Relaxed structures from a DFT study of these cases:
- trimethylgallium adsorbed on a full inhibitor layer of butanethiol (bound by BuSH + OH* → C4H9S* + H2O; 3.3 per nm²) on amorphous HfO2 with 6.7 OH per nm²
- the reaction O-H* + GaMe3 → O-GaMe2* + CH4 (GaMe3 = trimethylgallium) at a full inhibitor layer of butanethiol (bound by BuSH + OH* → C4H9S* + H2O; 3.3 per nm²) on amorphous HfO2 with 6.7 OH per nm²
- the reaction [C4H9S]* + GaMe3 → Me* + [C4H9S]GaMe2 (GaMe3 = trimethylgallium) at a full inhibitor layer of butanethiol (bound by BuSH + OH* → C4H9S* + H2O; 3.3 per nm²) on amorphous HfO2 with 6.7 OH per nm²
- trimethylgallium adsorbed on a full inhibitor layer of butanethiol (bound by BuSH + OH* → C4H9S* + H2O; 3.3 per nm²), less one molecule per cell, on amorphous HfO2 with 6.7 OH per nm²
- the reaction O-H* + GaMe3 → O-GaMe2* + CH4 (GaMe3 = trimethylgallium) at a full inhibitor layer of butanethiol (bound by BuSH + OH* → C4H9S* + H2O; 3.3 per nm²), less one molecule per cell, on amorphous HfO2 with 6.7 OH per nm²
- the reaction [C4H9S]* + GaMe3 → Me* + [C4H9S]GaMe2 (GaMe3 = trimethylgallium) at a full inhibitor layer of butanethiol (bound by BuSH + OH* → C4H9S* + H2O; 3.3 per nm²), less one molecule per cell, on amorphous HfO2 with 6.7 OH per nm²

They can include metastable forms and reference structures, such as a clean host or a free molecule. Learned potentials proposed many of the starting structures, and made any amorphous part.

A slab (C15GaH47Hf28O60S3), relaxed in r2SCAN+rVV10 with the first 49 atoms held:
154
Lattice="11.0452 0 0 -0.3012 10.8186 0 0 0 30" pbc="T T F"
H 3.936 6.808 6
O 4.147 7.473 6.655
H 0.503 1.544 7.021
H 2.618 3.776 7.005
O 1.034 0.885 7.479
O 1.971 3.436 7.627
H 6.892 8.544 7.691
O 1.544 9.102 7.87
O 9.528 8.735 8.066
Hf 3.057 7.979 8.209
H 4.377 10.627 8.22
O 2.018 6.307 8.3
O 4.565 9.685 8.312
O 6.901 8.257 8.61
Hf -0.088 9.996 8.559
O 10.165 4.413 8.75
Hf 2.333 1.742 8.914
O 4.261 1.958 8.916
Hf 1.026 4.792 8.981
H 6.879 6.044 8.958
O 9.872 0.572 9.287
O 6.962 5.309 9.578
O 7.571 2.533 9.751
Hf 8.725 8.243 9.782
O 1.72 0.124 9.932
Hf 5.617 9.168 10.042
O 1.548 3.061 10.13
Hf 8.717 4.309 10.109
O 3.958 7.954 10.117
Hf 5.618 2.347 10.356
O 9.403 6.454 10.389
O 10.53 9.066 10.431
O 5.564 0.263 10.567
Hf 8.797 1.012 10.78
O 7.66 9.826 10.836
O 0.983 5.385 10.872
O 5.046 4.194 10.951
O 6.887 7.56 10.973
O 9.74 2.813 11.216
Hf 6.206 5.764 11.69
O 1.466 8.172 11.661
Hf 0.733 10.249 11.7
Hf -0.152 6.857 11.828
Hf 0.517 3.438 11.92
O 7.726 4.499 11.956
O 4.279 2.079 12.061
O 6.846 1.814 12.203
Hf 3.387 7.977 12.179
O 5.192 9.052 12.168
O 9.97 0.191 12.26
O 1.008 1.5 12.363
O 4.182 6.151 12.367
O 10.282 5.032 12.611
O 2.806 10.186 12.59
Hf 5.139 0.316 12.68
Hf 7.381 8.712 12.738
Hf 4.03 3.961 12.806
O 9.399 8.119 12.801
O 2.043 4.115 13.185
O 6.829 6.868 13.393
O 6.667 10.448 13.538
Hf 7.392 3.183 13.59
O 5.782 4.382 13.611
O 0.426 9.899 13.713
O 0.391 6.846 13.91
Hf 10.78 1.072 13.997
O 8.843 1.789 14.292
O -0.028 3.145 14.257
O 3.028 8.065 14.257
O 4.428 0.169 14.641
O 3.808 2.789 14.56
Hf 10.273 5.128 14.596
Hf 2.231 10.088 14.733
O 8.269 4.748 14.805
Hf 10.133 8.604 14.75
O 7.888 8.698 14.919
O 6.473 1.919 15.028
H 4.842 7.28 15.018
O 1.569 1.173 15.074
Hf 1.926 3.326 15.136
Hf 7.883 0.241 15.159
Hf 7.492 6.646 15.272
O 3.27 5.215 15.387
Hf 1.884 6.827 15.413
O 9.577 10.529 15.354
O 9.514 6.828 15.61
O 5.418 6.924 15.717
O 0.911 8.601 15.83
O 0.811 5.025 15.859
Hf 4.675 1.713 15.991
H 6.424 3.596 16.809
O 2.992 2.833 16.931
O 5.462 3.586 16.876
Hf 4.497 5.437 16.919
H 8.441 3.713 17.11
H 10.091 1.827 17.245
O 3.027 7.084 17.158
S 3.122 10.383 17.181
S 6.761 0.522 17.429
H 3.208 8.007 17.413
H 0.761 10.681 17.46
H 9.627 4.904 17.624
H 0.292 3 17.712
H 2.682 2.679 17.83
S 6.899 6.233 17.783
H 5.579 9.138 17.802
C 8.867 4.204 17.994
C 10.549 2.341 18.096
C 1.589 10.576 18.161
H 9.774 10.126 18.318
C 6.22 9.797 18.389
H 1.328 8.476 18.54
H 7.197 9.324 18.488
H 9.833 8.392 18.647
H 1.987 0.68 18.733
H -0.026 1.585 18.722
C 7.792 4.962 18.746
O 3.793 5.174 18.819
C 9.521 3.146 18.871
H 3.185 5.9 19.005
H 7.035 4.278 19.127
C 1.376 9.408 19.112
C 9.864 9.383 19.115
H 8.75 2.475 19.263
H 3.53 1.98 19.569
H 8.22 5.481 19.608
H 4.665 10.664 19.562
H 1.908 2.735 19.703
H 9.996 3.624 19.735
C 5.584 10.098 19.737
H 2.239 9.335 19.783
H 8.985 9.478 19.755
H 4.681 8.149 19.888
C 0.095 9.559 19.931
C 2.862 2.564 20.213
H 7.135 7.765 20.262
H 6.248 10.745 20.321
H 0.092 10.54 20.421
C 5.258 8.83 20.526
Ga 3.741 4.269 20.716
H 0.108 8.818 20.736
H 6.105 3.216 20.864
H 1.691 5.852 20.927
H 2.647 1.94 21.085
C 6.484 8.108 21.069
H 6.215 4.953 21.211
C 5.602 4.06 21.346
H 4.599 9.099 21.358
C 2.616 5.705 21.494
H 3.147 6.662 21.527
H 6.197 7.234 21.656
H 7.067 8.769 21.717
H 5.578 3.847 22.419
H 2.323 5.467 22.52

A slab (C15GaH47Hf28O60S3), relaxed in r2SCAN+rVV10 with the first 49 atoms held:
154
Lattice="11.0452 0 0 -0.3012 10.8186 0 0 0 30" pbc="T T F"
H 3.936 6.808 6
O 4.147 7.473 6.655
H 0.503 1.544 7.021
H 2.618 3.776 7.005
O 1.034 0.885 7.479
O 1.971 3.436 7.627
H 6.892 8.544 7.691
O 1.544 9.102 7.87
O 9.528 8.735 8.066
Hf 3.057 7.979 8.209
H 4.377 10.627 8.22
O 2.018 6.307 8.3
O 4.565 9.685 8.312
O 6.901 8.257 8.61
Hf -0.088 9.996 8.559
O 10.165 4.413 8.75
Hf 2.333 1.742 8.914
O 4.261 1.958 8.916
Hf 1.026 4.792 8.981
H 6.879 6.044 8.958
O 9.872 0.572 9.287
O 6.962 5.309 9.578
O 7.571 2.533 9.751
Hf 8.725 8.243 9.782
O 1.72 0.124 9.932
Hf 5.617 9.168 10.042
O 1.548 3.061 10.13
Hf 8.717 4.309 10.109
O 3.958 7.954 10.117
Hf 5.618 2.347 10.356
O 9.403 6.454 10.389
O 10.53 9.066 10.431
O 5.564 0.263 10.567
Hf 8.797 1.012 10.78
O 7.66 9.826 10.836
O 0.983 5.385 10.872
O 5.046 4.194 10.951
O 6.887 7.56 10.973
O 9.74 2.813 11.216
Hf 6.206 5.764 11.69
O 1.466 8.172 11.661
Hf 0.733 10.249 11.7
Hf -0.152 6.857 11.828
Hf 0.517 3.438 11.92
O 7.726 4.499 11.956
O 4.279 2.079 12.061
O 6.846 1.814 12.203
Hf 3.387 7.977 12.179
O 5.192 9.052 12.168
O 9.966 0.19 12.261
O 1.004 1.499 12.36
O 4.18 6.149 12.364
O 10.28 5.031 12.606
O 2.802 10.186 12.587
Hf 5.137 0.316 12.68
Hf 7.379 8.712 12.736
Hf 4.029 3.961 12.808
O 9.395 8.114 12.801
O 2.043 4.12 13.185
O 6.817 6.87 13.396
O 6.665 10.447 13.54
Hf 7.387 3.18 13.598
O 5.78 4.384 13.618
O 0.423 9.896 13.709
O 0.399 6.845 13.903
Hf 10.774 1.072 13.994
O 8.839 1.79 14.294
O -0.028 3.144 14.254
O 3.04 8.069 14.261
O 4.42 0.162 14.638
O 3.8 2.78 14.556
Hf 10.279 5.129 14.588
Hf 10.136 8.609 14.748
Hf 2.226 10.086 14.731
O 8.28 4.74 14.816
O 7.891 8.702 14.92
O 6.466 1.915 15.037
O 1.563 1.167 15.063
Hf 1.925 3.316 15.135
H 4.86 7.424 15.14
Hf 7.881 0.238 15.161
Hf 7.5 6.654 15.27
O 3.295 5.217 15.395
Hf 1.893 6.823 15.408
O 9.578 10.531 15.355
O 9.52 6.829 15.6
O 0.821 5.026 15.849
O 5.449 7.007 15.794
O 0.913 8.596 15.823
Hf 4.655 1.701 15.996
O 2.946 2.789 16.921
O 5.408 3.565 16.877
H 6.371 3.55 16.856
Hf 4.527 5.461 16.909
H 8.232 3.995 17.23
O 3.025 7.091 17.152
S 3.097 10.389 17.191
H -0.081 3.128 17.335
S 6.737 0.471 17.418
H 3.178 8.016 17.42
H 0.74 10.759 17.438
S 7.045 6.023 17.74
H 9.531 2.217 17.836
H 2.659 2.666 17.832
H 5.54 9.09 17.766
H 10.01 5.499 18.003
C 8.077 4.567 18.15
C 1.555 10.619 18.149
C 10.452 2.684 18.196
H 9.744 10.301 18.289
H 7.18 9.244 18.414
C 6.205 9.728 18.35
H 1.214 8.527 18.506
H 0.038 1.883 18.585
H 9.705 8.562 18.607
H 1.975 0.714 18.732
C 9.417 4.962 18.752
O 3.805 5.186 18.793
H 7.505 3.959 18.854
H 3.156 5.87 18.996
C 1.296 9.451 19.088
C 9.787 9.548 19.08
C 10.185 3.742 19.262
H 3.687 1.936 19.479
H 9.243 5.656 19.58
H 4.681 10.566 19.582
H 0.091 4.084 19.682
H 8.908 9.687 19.713
C 5.612 10.009 19.721
H 2.08 2.683 19.757
H 2.154 9.34 19.76
H 4.758 8.037 19.893
C 0.019 9.648 19.905
H 9.628 3.289 20.089
C 3.075 2.511 20.184
H 7.228 7.698 20.214
H 6.288 10.662 20.285
H 0.061 10.621 20.409
H 6.339 3.197 20.498
C 5.335 8.733 20.516
Ga 3.975 4.221 20.644
H 6.455 4.967 20.622
H -0.007 8.896 20.699
C 5.916 4.085 20.976
C 6.591 8.041 21.032
H 2.929 1.875 21.062
H 1.921 5.728 21.154
H 4.69 8.986 21.362
C 2.906 5.581 21.611
H 3.413 6.55 21.634
H 6.337 7.169 21.636
H 7.176 8.722 21.656
H 6.108 3.997 22.05
H 2.73 5.287 22.649

A slab (C12H38Hf28O60S3), relaxed in r2SCAN+rVV10 with the first 49 atoms held:
141
Lattice="11.0452 0 0 -0.3012 10.8186 0 0 0 30" pbc="T T F"
H 3.936 6.808 6
O 4.147 7.473 6.655
H 0.503 1.544 7.021
H 2.618 3.776 7.005
O 1.034 0.885 7.479
O 1.971 3.436 7.627
H 6.892 8.544 7.691
O 1.544 9.102 7.87
O 9.528 8.735 8.066
Hf 3.057 7.979 8.209
H 4.377 10.627 8.22
O 2.018 6.307 8.3
O 4.565 9.685 8.312
O 6.901 8.257 8.61
Hf -0.088 9.996 8.559
O 10.165 4.413 8.75
Hf 2.333 1.742 8.914
O 4.261 1.958 8.916
Hf 1.026 4.792 8.981
H 6.879 6.044 8.958
O 9.872 0.572 9.287
O 6.962 5.309 9.578
O 7.571 2.533 9.751
Hf 8.725 8.243 9.782
O 1.72 0.124 9.932
Hf 5.617 9.168 10.042
O 1.548 3.061 10.13
Hf 8.717 4.309 10.109
O 3.958 7.954 10.117
Hf 5.618 2.347 10.356
O 9.403 6.454 10.389
O 10.53 9.066 10.431
O 5.564 0.263 10.567
Hf 8.797 1.012 10.78
O 7.66 9.826 10.836
O 0.983 5.385 10.872
O 5.046 4.194 10.951
O 6.887 7.56 10.973
O 9.74 2.813 11.216
Hf 6.206 5.764 11.69
O 1.466 8.172 11.661
Hf 0.733 10.249 11.7
Hf -0.152 6.857 11.828
Hf 0.517 3.438 11.92
O 7.726 4.499 11.956
O 4.279 2.079 12.061
O 6.846 1.814 12.203
Hf 3.387 7.977 12.179
O 5.192 9.052 12.168
O 9.967 0.191 12.26
O 1.005 1.5 12.36
O 4.178 6.151 12.359
O 10.281 5.032 12.61
O 2.8 10.187 12.586
Hf 5.134 0.317 12.68
Hf 7.379 8.714 12.736
Hf 4.023 3.962 12.805
O 9.398 8.117 12.799
O 2.037 4.129 13.185
O 6.823 6.868 13.398
O 6.666 10.448 13.535
Hf 7.383 3.184 13.595
O 5.776 4.391 13.615
O 0.423 9.895 13.71
O 0.398 6.846 13.909
Hf 10.777 1.074 13.994
O 8.84 1.797 14.287
O -0.026 3.142 14.268
O 3.036 8.068 14.264
O 3.788 2.762 14.527
O 4.426 0.146 14.638
Hf 10.281 5.127 14.593
Hf 10.134 8.61 14.746
Hf 2.223 10.085 14.735
O 8.278 4.741 14.82
O 7.894 8.705 14.916
O 6.463 1.919 15.03
O 1.572 1.162 15.063
Hf 1.936 3.317 15.146
Hf 7.876 0.254 15.154
H 4.888 7.527 15.176
Hf 7.498 6.661 15.27
O 9.575 10.536 15.349
O 3.295 5.21 15.4
Hf 1.892 6.825 15.414
O 9.517 6.831 15.605
O 5.471 7.084 15.819
O 0.912 8.598 15.829
O 0.821 5.027 15.86
Hf 4.632 1.701 15.99
H 6.322 3.565 16.682
O 5.365 3.58 16.793
O 2.88 2.688 16.945
Hf 4.523 5.507 16.909
H 8.073 3.863 17.168
O 3.026 7.101 17.166
S 3.105 10.41 17.195
S 6.738 0.473 17.419
H 3.157 8.03 17.432
H 1.136 0.284 17.509
H 5.524 9.079 17.601
H 3.039 3.288 17.701
S 7.042 5.966 17.749
H 10.276 2.95 17.781
H 9.9 5.412 17.918
C 7.991 4.438 18.098
C 6.198 9.663 18.229
H 9.794 10.705 18.203
C 1.627 10.802 18.196
H 7.167 9.16 18.25
H 1.055 8.747 18.438
H 9.592 8.977 18.498
H 1.084 4.402 18.596
C 9.39 4.731 18.609
O 3.676 4.83 18.576
H 2.186 0.85 18.808
C 10.206 3.45 18.758
H 7.416 3.851 18.817
C 9.735 9.947 18.987
H 3.048 5.341 19.089
C 1.216 9.627 19.07
C 0.559 3.735 19.283
H 9.682 2.75 19.419
H 1.15 2.823 19.379
H 9.327 5.251 19.572
H 4.498 7.99 19.563
C 5.63 9.812 19.629
H 8.843 10.162 19.579
H 4.746 10.459 19.591
H 2.038 9.39 19.754
C -0.059 9.923 19.859
H 6.112 7.793 20.213
C 5.244 8.46 20.219
H 0.519 4.216 20.264
H 6.361 10.313 20.274
H 0.35 0.062 20.382
H -0.178 9.162 20.638
C 4.681 8.576 21.629
H 3.798 9.22 21.648
H 4.394 7.601 22.026
H 5.419 9.01 22.309

A slab (C15GaH47Hf28O60S3), relaxed in r2SCAN+rVV10 with the first 49 atoms held:
154
Lattice="11.0452 0 0 -0.3012 10.8186 0 0 0 30" pbc="T T F"
H 3.936 6.808 6
O 4.147 7.473 6.655
H 0.503 1.544 7.021
H 2.618 3.776 7.005
O 1.034 0.885 7.479
O 1.971 3.436 7.627
H 6.892 8.544 7.691
O 1.544 9.102 7.87
O 9.528 8.735 8.066
Hf 3.057 7.979 8.209
H 4.377 10.627 8.22
O 2.018 6.307 8.3
O 4.565 9.685 8.312
O 6.901 8.257 8.61
Hf -0.088 9.996 8.559
O 10.165 4.413 8.75
Hf 2.333 1.742 8.914
O 4.261 1.958 8.916
Hf 1.026 4.792 8.981
H 6.879 6.044 8.958
O 9.872 0.572 9.287
O 6.962 5.309 9.578
O 7.571 2.533 9.751
Hf 8.725 8.243 9.782
O 1.72 0.124 9.932
Hf 5.617 9.168 10.042
O 1.548 3.061 10.13
Hf 8.717 4.309 10.109
O 3.958 7.954 10.117
Hf 5.618 2.347 10.356
O 9.403 6.454 10.389
O 10.53 9.066 10.431
O 5.564 0.263 10.567
Hf 8.797 1.012 10.78
O 7.66 9.826 10.836
O 0.983 5.385 10.872
O 5.046 4.194 10.951
O 6.887 7.56 10.973
O 9.74 2.813 11.216
Hf 6.206 5.764 11.69
O 1.466 8.172 11.661
Hf 0.733 10.249 11.7
Hf -0.152 6.857 11.828
Hf 0.517 3.438 11.92
O 7.726 4.499 11.956
O 4.279 2.079 12.061
O 6.846 1.814 12.203
Hf 3.387 7.977 12.179
O 5.192 9.052 12.168
O 9.963 0.183 12.262
O 1.002 1.496 12.356
O 4.183 6.151 12.367
O 10.283 5.033 12.605
O 2.803 10.184 12.588
Hf 5.133 0.32 12.696
Hf 7.385 8.715 12.732
Hf 4.022 3.959 12.808
O 9.403 8.117 12.806
O 2.038 4.123 13.172
O 6.842 6.865 13.387
O 6.672 10.444 13.538
Hf 7.383 3.185 13.599
O 5.774 4.388 13.627
O 0.429 9.89 13.712
O 0.408 6.842 13.907
Hf 10.772 1.064 13.988
O 8.84 1.795 14.291
O -0.034 3.139 14.253
O 3.045 8.062 14.271
O 4.424 0.172 14.643
O 3.785 2.775 14.554
Hf 10.29 5.129 14.587
Hf 2.252 10.109 14.73
O 8.293 4.751 14.787
Hf 10.142 8.612 14.752
O 7.893 8.695 14.925
O 1.566 1.155 15.044
O 6.465 1.913 15.026
Hf 1.912 3.3 15.133
H 4.881 7.354 15.057
Hf 7.872 0.258 15.156
Hf 7.515 6.649 15.255
O 3.277 5.206 15.382
Hf 1.887 6.828 15.408
O 9.573 10.534 15.355
O 9.532 6.828 15.61
O 5.465 6.967 15.735
O 0.913 8.592 15.841
O 0.818 5.022 15.865
Hf 4.686 1.799 16.039
Hf 4.598 5.376 16.825
O 5.195 3.555 16.916
O 2.68 2.651 16.976
H 8.011 3.849 16.961
O 2.979 7.044 17.22
S 3.105 10.41 17.217
H 3.141 7.982 17.438
H 0.732 10.731 17.381
S 6.78 0.442 17.455
H 10.374 2.925 17.543
H 5.506 9.058 17.575
H 2.896 3.255 17.693
S 7.06 5.906 17.743
C 7.968 4.325 17.94
H 9.886 5.304 17.927
H 7.185 9.064 18.13
C 1.536 10.676 18.115
C 6.234 9.597 18.184
H 9.721 10.263 18.198
C 9.35 4.553 18.518
H 1.908 0.832 18.595
C 10.17 3.269 18.566
H 7.366 3.68 18.579
H 2.969 5.857 18.611
H 9.783 8.54 18.579
H 1.264 8.609 18.615
O 3.633 5.148 18.754
H 0.993 4.307 18.851
H 9.591 2.47 19.043
C 9.778 9.543 19.017
C 1.283 9.574 19.132
H 1.067 2.596 19.278
C 0.435 3.483 19.306
H 9.257 4.968 19.53
H 8.864 9.649 19.606
C 5.759 9.709 19.621
H 4.842 10.307 19.646
H 4.693 7.85 19.705
H 3.818 2.127 19.803
H 2.122 9.544 19.839
C -0.033 9.761 19.887
H 6.389 7.717 20.145
H 6.002 3.46 20.226
H 6.509 10.252 20.208
C 5.502 8.348 20.263
H -0.064 10.767 20.325
H 0.246 3.738 20.353
Ga 4.124 5.084 20.562
H 6.624 5.078 20.572
H -0.059 9.06 20.728
H 2.725 1.125 20.776
C 3.423 1.96 20.807
C 5.872 4.34 20.857
H 2.874 2.837 21.163
H 2.505 6.909 21.162
H 1.733 5.331 21.331
H 4.242 1.735 21.488
C 2.65 5.889 21.529
C 5.131 8.475 21.734
H 6.011 4.063 21.902
H 4.21 9.051 21.86
H 4.983 7.505 22.214
H 5.922 8.99 22.283
H 2.822 5.927 22.603

A slab (C14GaH43Hf28O60S3), relaxed in r2SCAN+rVV10 with the first 49 atoms held:
149
Lattice="11.0452 0 0 -0.3012 10.8186 0 0 0 30" pbc="T T F"
H 3.936 6.808 6
O 4.147 7.473 6.655
H 0.503 1.544 7.021
H 2.618 3.776 7.005
O 1.034 0.885 7.479
O 1.971 3.436 7.627
H 6.892 8.544 7.691
O 1.544 9.102 7.87
O 9.528 8.735 8.066
Hf 3.057 7.979 8.209
H 4.377 10.627 8.22
O 2.018 6.307 8.3
O 4.565 9.685 8.312
O 6.901 8.257 8.61
Hf -0.088 9.996 8.559
O 10.165 4.413 8.75
Hf 2.333 1.742 8.914
O 4.261 1.958 8.916
Hf 1.026 4.792 8.981
H 6.879 6.044 8.958
O 9.872 0.572 9.287
O 6.962 5.309 9.578
O 7.571 2.533 9.751
Hf 8.725 8.243 9.782
O 1.72 0.124 9.932
Hf 5.617 9.168 10.042
O 1.548 3.061 10.13
Hf 8.717 4.309 10.109
O 3.958 7.954 10.117
Hf 5.618 2.347 10.356
O 9.403 6.454 10.389
O 10.53 9.066 10.431
O 5.564 0.263 10.567
Hf 8.797 1.012 10.78
O 7.66 9.826 10.836
O 0.983 5.385 10.872
O 5.046 4.194 10.951
O 6.887 7.56 10.973
O 9.74 2.813 11.216
Hf 6.206 5.764 11.69
O 1.466 8.172 11.661
Hf 0.733 10.249 11.7
Hf -0.152 6.857 11.828
Hf 0.517 3.438 11.92
O 7.726 4.499 11.956
O 4.279 2.079 12.061
O 6.846 1.814 12.203
Hf 3.387 7.977 12.179
O 5.192 9.052 12.168
O 9.963 0.182 12.261
O 1.002 1.495 12.354
O 4.185 6.154 12.368
O 10.282 5.036 12.607
O 2.802 10.183 12.589
Hf 5.135 0.32 12.697
Hf 7.387 8.713 12.733
Hf 4.025 3.96 12.805
O 9.405 8.115 12.805
O 2.039 4.125 13.167
O 6.849 6.861 13.387
O 6.671 10.442 13.538
Hf 7.383 3.186 13.6
O 5.776 4.391 13.623
O 0.428 9.89 13.711
O 0.41 6.842 13.911
Hf 10.768 1.063 13.984
O -0.036 3.139 14.243
O 8.838 1.794 14.291
O 3.043 8.063 14.273
O 3.786 2.778 14.549
O 4.422 0.171 14.644
Hf 10.289 5.129 14.588
Hf 2.248 10.108 14.73
O 8.294 4.744 14.805
Hf 10.142 8.612 14.752
O 7.896 8.693 14.923
O 1.56 1.156 15.041
O 6.463 1.915 15.022
H 4.884 7.354 15.045
Hf 1.91 3.297 15.12
Hf 7.872 0.255 15.156
Hf 7.516 6.645 15.26
O 3.276 5.212 15.382
Hf 1.889 6.831 15.414
O 9.572 10.534 15.353
O 9.534 6.829 15.611
O 5.466 6.97 15.726
O 0.914 8.597 15.843
O 0.818 5.018 15.864
Hf 4.687 1.801 16.034
Hf 4.59 5.394 16.829
O 5.176 3.567 16.914
O 2.667 2.642 16.966
H 7.915 3.804 17.12
O 3 7.057 17.226
S 3.097 10.427 17.214
H 1.051 0.055 17.42
S 6.775 0.449 17.447
H 3.166 7.997 17.431
H 2.93 3.31 17.605
H 5.503 9.067 17.559
H 10.334 2.912 17.66
H 9.863 5.327 17.804
S 7.039 5.947 17.762
C 7.946 4.378 18.047
C 1.547 10.703 18.145
H 7.159 9.08 18.18
C 6.207 9.613 18.189
H 9.723 10.453 18.218
C 9.367 4.647 18.507
H 1.149 8.623 18.467
H 9.66 8.709 18.48
C 10.196 3.373 18.646
H 1.019 4.434 18.645
H 1.969 0.807 18.716
O 3.572 5.093 18.719
H 3.016 5.897 18.706
H 7.388 3.811 18.795
C 9.732 9.678 18.987
C 1.234 9.535 19.067
H 3.795 1.768 19.348
H 9.663 2.637 19.256
H 1.141 2.793 19.31
C 0.51 3.687 19.261
H 5.365 2.525 19.526
H 9.34 5.174 19.469
H 4.594 7.889 19.612
C 5.669 9.746 19.603
H 8.831 9.809 19.59
H 4.765 10.363 19.575
H 2.075 9.393 19.757
C -0.06 9.74 19.854
C 4.402 2.381 20.019
H 6.229 7.76 20.228
C 5.34 8.4 20.235
H 6.399 10.282 20.222
H 0.386 4.094 20.269
Ga 3.548 4.085 20.292
H -0.02 10.704 20.378
H -0.126 8.972 20.632
H 4.542 1.844 20.957
H 2.281 6.023 21.345
C 2.764 5.123 21.726
C 4.809 8.555 21.654
H 3.894 9.153 21.666
H 4.581 7.591 22.113
H 2.031 4.528 22.271
H 5.541 9.06 22.29
H 3.542 5.419 22.432

A slab (C12H38Hf28O60S3), relaxed in r2SCAN+rVV10 with the first 49 atoms held:
141
Lattice="11.0452 0 0 -0.3012 10.8186 0 0 0 30" pbc="T T F"
H 3.936 6.808 6
O 4.147 7.473 6.655
H 0.503 1.544 7.021
H 2.618 3.776 7.005
O 1.034 0.885 7.479
O 1.971 3.436 7.627
H 6.892 8.544 7.691
O 1.544 9.102 7.87
O 9.528 8.735 8.066
Hf 3.057 7.979 8.209
H 4.377 10.627 8.22
O 2.018 6.307 8.3
O 4.565 9.685 8.312
O 6.901 8.257 8.61
Hf -0.088 9.996 8.559
O 10.165 4.413 8.75
Hf 2.333 1.742 8.914
O 4.261 1.958 8.916
Hf 1.026 4.792 8.981
H 6.879 6.044 8.958
O 9.872 0.572 9.287
O 6.962 5.309 9.578
O 7.571 2.533 9.751
Hf 8.725 8.243 9.782
O 1.72 0.124 9.932
Hf 5.617 9.168 10.042
O 1.548 3.061 10.13
Hf 8.717 4.309 10.109
O 3.958 7.954 10.117
Hf 5.618 2.347 10.356
O 9.403 6.454 10.389
O 10.53 9.066 10.431
O 5.564 0.263 10.567
Hf 8.797 1.012 10.78
O 7.66 9.826 10.836
O 0.983 5.385 10.872
O 5.046 4.194 10.951
O 6.887 7.56 10.973
O 9.74 2.813 11.216
Hf 6.206 5.764 11.69
O 1.466 8.172 11.661
Hf 0.733 10.249 11.7
Hf -0.152 6.857 11.828
Hf 0.517 3.438 11.92
O 7.726 4.499 11.956
O 4.279 2.079 12.061
O 6.846 1.814 12.203
Hf 3.387 7.977 12.179
O 5.192 9.052 12.168
O 9.969 0.19 12.26
O 1.005 1.501 12.359
O 4.182 6.153 12.359
O 10.277 5.032 12.612
O 2.801 10.187 12.589
Hf 5.135 0.319 12.683
Hf 7.378 8.713 12.737
Hf 4.024 3.963 12.801
O 9.397 8.121 12.794
O 2.039 4.13 13.179
O 6.836 6.863 13.4
O 6.663 10.447 13.538
Hf 7.383 3.182 13.595
O 5.778 4.389 13.609
O 0.425 9.899 13.711
O 0.393 6.847 13.908
Hf 10.776 1.072 13.993
O 8.838 1.788 14.283
O -0.03 3.142 14.261
O 3.035 8.072 14.264
O 3.791 2.77 14.524
O 4.419 0.157 14.643
Hf 10.272 5.125 14.594
Hf 10.131 8.608 14.74
Hf 2.225 10.089 14.739
O 8.269 4.733 14.847
O 7.893 8.704 14.919
O 6.459 1.915 15.026
O 1.574 1.167 15.061
Hf 1.936 3.319 15.136
H 4.877 7.494 15.136
Hf 7.882 0.247 15.157
Hf 7.489 6.656 15.281
O 3.294 5.224 15.394
Hf 1.886 6.827 15.408
O 9.577 10.533 15.354
O 9.509 6.832 15.598
O 0.823 5.025 15.843
O 5.455 7.069 15.794
O 0.907 8.598 15.825
Hf 4.633 1.716 15.992
H 6.343 3.602 16.64
O 5.39 3.614 16.782
O 2.892 2.705 16.934
Hf 4.499 5.517 16.919
O 3.008 7.108 17.174
S 3.094 10.433 17.222
S 6.777 0.579 17.418
H 3.132 8.036 17.446
H 1.239 0.608 17.462
H 8.193 4.019 17.613
H 3.042 3.319 17.687
H 10.468 4.947 17.849
S 6.97 6.094 17.807
C 1.913 0.127 18.172
H 9.846 6.53 18.232
H 0.707 8.999 18.183
H 5.573 9.329 18.231
H 7.333 9.394 18.411
C 7.826 4.604 18.463
O 3.602 4.79 18.547
C 6.408 9.956 18.548
C 10.161 5.585 18.684
H 10.002 10.674 18.713
H 2.247 0.89 18.878
C 0.913 9.805 18.892
H 7.061 4.017 18.973
H 2.917 5.262 19.026
H 1.099 6.362 19.066
C 8.98 4.942 19.394
C 10.647 10.288 19.512
C 0.312 5.815 19.595
H 9.65 8.365 19.622
H 5.114 1.14 19.669
H 1.565 9.394 19.672
H 9.304 4.004 19.862
H 0.723 4.865 19.95
H 4.104 10.405 20.05
C 6.25 10.391 19.999
H 0.106 0.317 20.178
H 8.623 5.589 20.203
H 7.381 0.234 20.27
C 5.228 0.26 20.311
C 9.916 9.196 20.28
H 0.038 6.405 20.472
H 6.346 9.494 20.624
H 8.996 9.57 20.732
H 10.542 8.796 21.082
C 5.124 0.673 21.772
H 4.174 1.165 21.981
H 5.923 1.368 22.04
H 4.904 10.626 22.433
